the gas-phase dissociation HfCl3(OMe) → HfCl2(OMe) + Cl by r2SCAN-D4//ωB97X-D3(BJ) (remark: not checked against measurements) -> D_0 5.29 eV
dissociation of an isolated Rh(allyl) molecule into atomic rhodium and an allyl radical by r2SCAN-D4//ωB97X-D3(BJ) (remark: not checked against measurements; a ground state's spin is unsure; an atom's spin-orbit lowering may be too small) -> D_0 2.99 eV
the gas-phase dissociation Ga(MeCp)Me2 → GaMe2 + MeCp by ωB97M-V//ωB97X-D3(BJ) (remark: not checked against measurements) -> D_0 2.86 eV
vapor-phase elimination of atomic O from HfOBr to give HfBr by PBE0-D3(BJ)//ωB97X-D3(BJ) (remark: not checked against measurements) -> D_0 7.59 eV
vapor-phase elimination of atomic H from CHCl2Br to give CCl2Br by B2GP-PLYP-D3(BJ)//ωB97X-D3(BJ) (remark: not checked against measurements) -> D_0 3.86 eV
gas-phase dissociation SnCp(OH) → Sn(OH) + Cp by B2GP-PLYP-D3(BJ)//ωB97X-D3(BJ) (remark: not checked against measurements) -> D_0 2.82 eV
vapor-phase elimination of atomic Br from SF3Br to give SF3 by CCSD(T)//ωB97X-D3(BJ) (remark: not checked against measurements) -> D_0 1.79 eV
gas-phase dissociation GeMe2(SiH3) → GeMe2 + SiH3 by PBE0-D3(BJ)//ωB97X-D3(BJ) (remark: not checked against measurements; a structure keeps a stray imaginary mode) -> D_0 2.01 eV
reaction SiH2(PH3)(g) → SiH2(g) + PH3(g) by PBE0-D3(BJ)//ωB97X-D3(BJ) (remark: not checked against measurements) -> D_0 1.22 eV
vapor-phase elimination of atomic Br from POBr to give PO by PBE0-D3(BJ)//ωB97X-D3(BJ) (remark: not checked against measurements) -> D_0 3.16 eV
vapor-phase elimination of atomic F from CHF2I to give CHFI by PBE0-D3(BJ)//ωB97X-D3(BJ) (remark: not checked against measurements) -> D_0 4.84 eV
gas-phase dissociation HfCp(OMe)3 → Hf(OMe)3 + Cp by ωB97M-V//ωB97X-D3(BJ) (remark: not checked against measurements) -> D_0 4.22 eV
vapor-phase elimination of atomic Cl from RuHCl to give RuH by r2SCAN-D4//ωB97X-D3(BJ) (remark: not checked against measurements; a ground state's spin is unsure) -> D_0 3.63 eV
vapor-phase elimination of atomic F from SiHFBr2 to give SiHBr2 by B2GP-PLYP-D3(BJ)//ωB97X-D3(BJ) (remark: not checked against measurements) -> D_0 6.43 eV
gas-phase dissociation MoO2Cl(OiPr) → MoO2Cl + OiPr by r2SCAN-D4//ωB97X-D3(BJ) (remark: not checked against measurements) -> D_0 4.32 eV
gas-phase fragmentation of Ga(SiH3) into atomic gallium and SiH3 by CCSD(T)//ωB97X-D3(BJ) (remark: not checked against measurements) -> D_0 2.24 eV
reaction Co(SiH3)(CO)2(g) → Co(SiH3)(CO)(g) + CO(g) by r2SCAN-D4//ωB97X-D3(BJ) (remark: not checked against measurements; a ground state's spin is unsure) -> D_0 1.32 eV
gas-phase dissociation MoMe(CO)3 → Mo(CO)3 + CH3 by r2SCAN-D4//ωB97X-D3(BJ) (remark: not checked against measurements) -> D_0 1.63 eV
gas-phase dissociation BH(OtBu) → BH + OtBu by PBE0-D3(BJ)//ωB97X-D3(BJ) (remark: not checked against measurements) -> D_0 5.36 eV
the gas-phase dissociation BMeBr → BMe + Br by ωB97M-V//ωB97X-D3(BJ) (remark: not checked against measurements) -> D_0 3.12 eV
gas-phase dissociation BeMe → Be + CH3 by B2GP-PLYP-D3(BJ)//ωB97X-D3(BJ) (remark: not checked against measurements) -> D_0 2.23 eV
gas-phase dissociation SeH(SMe) → Se(SMe) + H by r2SCAN-D4//ωB97X-D3(BJ) (remark: not checked against measurements) -> D_0 2.63 eV
the gas-phase dissociation CHCl2I → CHClI + Cl by PBE0-D3(BJ)//ωB97X-D3(BJ) (remark: not checked against measurements) -> D_0 3.06 eV
vapor-phase elimination of atomic O from SbO2Cl to give SbOCl by ωB97M-V//ωB97X-D3(BJ) (remark: not checked against measurements) -> D_0 2.04 eV